Simulation summary

With MACE-MPA-0+D3(BJ) (machine-learned potential), we obtain for SiSSe in P3m1, No. 156 a bulk modulus of 48 GPa.